First-principles data

underdense amorphous InGaZnO4 of density 5.53 g/cm³, O atom (bonded to 2 Ga and 1 Zn; 2.89 Å from the defect) at interstitial H (charge +1; as a hydroxyl; nearest metals Ga at 2.3 Å, Zn at 2.6 Å, Zn at 2.7 Å, Ga at 2.9 Å and In at 3.1 Å)
functional: DFT-r2SCAN
remark: such values missed their lab check; a learned potential made the glass
¹⁷O quadrupolar coupling constant C_Q: 5.22 MHz
asymmetry parameter η of the electric field gradient tensor: 0.38